compound, symmetry, system, functional, remark, energy of formation [eV]
AlB2-type CrB2, P6/mmm, "neutral B vacancy, 24-atom cell, B-rich", PET-OMat-S (machine-learned potential), -, 0.3
MgAl3, Cmmm, "neutral Mg vacancy, 32-atom cell, Al-rich", DFT-PBE, doubtful: it includes the strain energy of another functional's geometry, 0.7
ordered Sn0.2Ge0.1Si0.7, Imm2, "neutral silicon vacancy (site 4 of 7), 30-atom supercell, referenced to the pure elements", DFT-PBEsol, -, 1.7
Rb4GeS4, P-43m, "neutral germanium vacancy, 36-atom supercell, referenced to the pure elements", DFT-PBEsol, -, 5.7
WGeSi, I4mm, "neutral silicon vacancy, 27-atom supercell, referenced to the pure elements", DFT-PBEsol, -, 2.1
ordered TiSi0.5Ge0.5, P2/m, "neutral antisite silicon on the germanium sublattice, 24-atom supercell, referenced to the pure elements", SevenNet-l3i5 (machine-learned potential), -, -0.1
TaMoC2, P-6m2, "neutral interstitial hydrogen, 36-atom supercell, referenced to the pure elements", DFT-r2SCAN, -, -0.3
Ge5Si, Cm, "neutral Ge vacancy (next to 2 Ge and 2 Si), 30-atom cell, Si-rich", PET-OMat-S (machine-learned potential), -, 3.0
Cs2FeCdC6N6, Fm-3m, "neutral antisite carbon on the nitrogen sublattice, 32-atom supercell, referenced to the pure elements", DFT-PBE, -, 3.8
Ge3SiO8, C2, "neutral O vacancy (site 3 of 4), 24-atom cell, from the pure elements", r²SCAN+rVV10, doubtful: it includes the strain energy of another functional's geometry, 4.3
ordered Ge0.5Si2.5N4, R-3m, "neutral interstitial hydrogen, 28-atom supercell, referenced to the pure elements", optB86b-vdW, doubtful: it includes the strain energy of another functional's geometry, 3.3
ordered Al0.625In0.125Ga0.25P0.75As0.25, P1, "neutral interstitial copper, 32-atom supercell, referenced to the pure elements", DFT-PBEsol, -, 1.7
Ga3PO7, R3m, "neutral interstitial oxygen, 33-atom supercell, referenced to the pure elements", rSCAN, doubtful: it includes the strain energy of another functional's geometry, 2.3
ordered HfSe1.5Te0.5, P3m1, "neutral antisite selenium on the tellurium sublattice, 24-atom supercell, referenced to the pure elements", SevenNet-l3i5 (machine-learned potential), doubtful: it includes the strain energy of another functional's geometry, -0.9
ordered NbAs0.5P0.5, Imm2, "neutral arsenic vacancy, +2% biaxial strain in the (001) plane ({001} in the parent tetragonal cell), 36-atom supercell, referenced to the pure elements", DFT-r2SCAN, -, 4.3
ordered Mg0.25Zn0.75O, Pm-3m, "neutral antisite zinc on the magnesium sublattice, 32-atom supercell, referenced to the pure elements", SevenNet-0 (machine-learned potential), -, 2.9